Within MACE-MPA-0 (machine-learned potential), the (100) face of InZrSc2 [I-4m2] (8.7 Å thick layer) is found to have a surface energy of 1.25 J/m². Within r2SCAN meta-GGA, the (110) face of Zn2Ni3Ti [P4/mmm] (3.8 Å thick layer) is found to have a surface energy of 1.75 J/m².